{"compound": "Cs1 Li1 Pb1 Se2", "system": "thin (001)-oriented layer, thickness t ≈ 10 Å (ordered-cell indices), K substitution at the outermost Cs sites", "method": "HSE06", "calculated band gap [eV]": 2.1}
{"compound": "Ba1 Cu1 Ga2", "space_group": "Cmcm", "system": "(001)-oriented surface, 14.2 Å slab", "method": "EV93", "calculated band gap [eV]": 0.0}